formula  space group  system  functional  remark  result
(11-20)-oriented As2 K2 Pb1 Sn1 surface  P3m1  4.2 Å thick film  BLYP  -  ionization potential 3.3 eV
Al6 Co1 Ni2 Pt3  C2/m  Cd_{Al} defect (next to 2 Co, 2 Ni and 4 Pt), substitution level 1/12  LDA  not the ground state; doubtful: it includes the strain energy of another functional's geometry  substitution energy 1.6 eV
Ga1 In1 Se1 Te1  P3m1  neutral Ga_{In} defect (site 3 of 3), 36-atom supercell, referenced to the pure elements  HSE06+D3(BJ)  doubtful: it includes the strain energy of another functional's geometry  defect formation energy 0.0 eV
Cu1 Ga1 V2  P2_1/m  -  rev-vdW-DF2  -  calculated band gap 0.0 eV
Si2 Ta1 Zr3  Fmm2  -  r²SCAN+D3(BJ)-ATM  -  density of states within about 0.4 eV of the Fermi level 0.421 states/eV per atom
S2 Se4 Zr3  C2/m  two-dimensional structure, 1 ML  HSE06+D3(BJ)  -  ionization potential 6.3 eV
Ni1 Ti2  Fd-3m  Ag_{Ni} defect, substitution level 1/8  MS1  doubtful: it includes the strain energy of another functional's geometry  substitution energy 1.1 eV
(11-20)-oriented Cd1 S3 Zn2 surface  R3m  3.9 Å thick film  PET-OMAD-S (machine-learned potential)  -  surface energy 0.3 J/m²
(100)-oriented Ag2 Ga2 S1 Se3 surface  C2  5.4 Å thick film  r²SCAN+D3(BJ)  -  ionization potential 6.2 eV
C1 Ga3 P3 Si1  Pm  -  PET-OMat-S (machine-learned potential)  -  transverse speed of sound in a polycrystal 3.914 km/s; elastic Debye temperature 495.2 K
(11-20)-oriented Hf2 N2 Zr1 surface  R3m  9.6 Å thick film  r2SCAN  -  mean distance to the nearest neighbour 2.139 Å; distance between the film's outermost nuclei 8.041 Å; shortest distance between two atoms 2.010 Å
Ca1 Lu2 Po4  P2/m  neutral Va_{Lu} defect (site 2 of 2), 28-atom supercell, referenced to the pure elements  r2SCAN  -  defect formation energy 4.8 eV
In3Ga3As2Sb4  P3m1  neutral In interstitial, 36-atom cell  PBEsol  -  calculated gap between filled and empty levels 0.000 eV
Mn1 Na2 S4 Ti1  P2/m  -  LDA  -  density of states within about 0.4 eV of the Fermi level 0.361 states/eV per atom; largest spin moment on one atom 4.361 μB
Pt2 Ti1  Immm  -  r2SCAN  -  energy of formation -1.0 eV per atom
V9Ir  C2/m  -  PBEsol  -  density of states within about 0.2 eV of the Fermi level 1.152 states/eV per atom; shear modulus (Hill average) 58.71 GPa; Young's modulus (Hill average) 161.9 GPa; Poisson's ratio (Hill average) 0.379; longitudinal speed of sound in a polycrystal 5.999 km/s; transverse speed of sound in a polycrystal 2.652 km/s
Ge1 Sb1 Sc1  P4/nmm  -  r2SCAN  -  lattice constant a 3.799 Å; lattice constant c 8.926 Å; density 6.171 g/cm³; mean distance to the nearest neighbour 2.866 Å; mean distance from Sc to its 9 nearest neighbours 2.980 Å
(010)-oriented Ag1 Ba1 Bi1 Te3 surface  P2_1/m  4.5 Å thick film  HSE06  -  ionization potential 5.1 eV
(100)-oriented Au2 Co1 La5 surface  Pbam  9.0 Å thick film  r2SCAN  -  work function 2.6 eV
Co1 Cu1 Pt2  -  (110)-oriented slab, thickness ~8 Å, Ir replacing the outermost Co atoms  LDA  -  net moment 0.5 μB per atom
Ba2 O9 V3  P2_1  Se_{O} defect (site 9 of 9), substitution level 1/18  PBEsol+U  -  net spin moment of the cell 2 μB; largest spin moment on one atom 1.019 μB
Al2 N1 Ti6  P-3m1  Zn_{Al} defect, substitution level 1/6  optB88-vdW  -  density of states within about 0.4 eV of the Fermi level 1.029 states/eV per atom
C1 N2 Nb3  P-62m  -  PET-OMAD-S (machine-learned potential)  -  shear modulus (Hill average) 175.4 GPa; Young's modulus (Hill average) 437.4 GPa; elastic constant C11 496.1 GPa; elastic constant C12 163.8 GPa; elastic constant C13 152.7 GPa; elastic constant C33 683.7 GPa
ordered W0.75Mo0.25  P4/mmm  neutral Mo_{W} defect (next to 4 Mo and 4 W), 32-atom simulation cell  r2SCAN  -  mean outward shift of the defect site's first shell of neighbours -0.002 Å; largest shift of a host atom 0.002 Å
Fe5Ge  P-3m1  -  SOGGA  -  density of states within about 0.2 eV of the Fermi level 0.816 states/eV per atom; spin polarisation near the Fermi level -20.95 %; largest spin moment on one atom 2.378 μB
2H-WSe2  P6_3/mmc  Fe_{W} defect, substitution level 1/8  r²SCAN+rVV10  -  lattice constant a 3.308 Å; lattice constant c 13.08 Å; mean distance from the doped site to its 6 nearest neighbours 2.475 Å; change in volume per atom -0.066 %
Bi2 In1 Se4  R-3m  two-dimensional structure, 1 ML  v2-sregTM  -  calculated band gap 0.0 eV
(110)-oriented ordered ZnSe0.5Te0.5 surface  I-42d  14.5 Å thick film  HSE06  -  ionization potential 6.0 eV
Cr1 Hf2 N4 Ti1  I-4m2  W_{Cr} defect, substitution level 1/4  r²SCAN+rVV10  doubtful  net spin moment of the cell 9.125 μB
B6 Mo1 V2  P6/mmm  W_{V} defect, substitution level 1/6  BLYP  -  density of states within about 0.4 eV of the Fermi level 0.463 states/eV per atom
(100)-oriented Au5 Cu2 surface  C2/c  12.6 Å thick film  PBEsol  -  density of states within about 0.2 eV of the Fermi level 0.302 states/eV per atom
(110)-oriented Fe2NiGa inverse Heusler alloy surface  -  4.0 Å thick film  HSE06  doubtful  work function 4.3 eV